First-principles data

Compound  Symmetry  Case  Method  Remark  Result
a-InGaZnO₄ model prepared by cooling at 270 K/ps  -  O atom (bonded to 2 In and 2 Ga; 3.96 Å from the defect) at interstitial H (charge -1; as a hydroxyl; nearest metals Ga at 2.5 Å, Ga at 2.6 Å, Zn at 2.6 Å, In at 2.7 Å and Ga at 2.8 Å)  HSE06 on r2SCAN geometries  such values missed their lab check; a learned potential made the glass; it may ionize in a larger cell; metals trap two of the electrons, and in HSE06 such forms are almost never as stable as charge +1; includes a lasting rearrangement of the glass  ¹⁷O C_Q 5.54 MHz
α-quartz SiO₂  #154  Mg–H complex (Mg_Si–Hᵢ), net spin 1 μB at charge -2 and 0 μB at charge -3  DD-r2SCAN  one charge is never the lowest (negative U); the pair isn't bound at some charges; an unsure charge correction; one vibration describes it poorly; such values missed their lab check  Huang–Rhys factor in charge state -2, starting from the geometry of charge state -3 99; 1D effective phonon energy ħΩ, charge -2, -2/-3 CCD 34 meV; Huang–Rhys factor in charge state -3, starting from the geometry of charge state -2 47; 1D effective phonon energy ħΩ, charge -3, -2/-3 CCD 65 meV; PL band width W(0 K) for hole capture by the -3 state 0.67 eV